First-principles data

orthorhombic Ni3Y2B6 (Cmmm) by SevenNet-l3i5 (machine-learned potential) => softest optical mode frequency at q = 0 (negative if unstable) 140.6 cm⁻¹
triclinic InSe3 (P1) by PET-OMat-S+D3(BJ) (machine-learned potential) => softest optical mode frequency at q = 0 (negative if unstable) 32.64 cm⁻¹
tetragonal RuMoNb6 (I4/mmm) by SevenNet-0 (machine-learned potential) => softest optical mode frequency at q = 0 (negative if unstable) 66.15 cm⁻¹
monoclinic SnAg2BaS2Se2 (C2) by DFT-PBEsol => softest optical mode frequency at q = 0 (negative if unstable) 34.67 cm⁻¹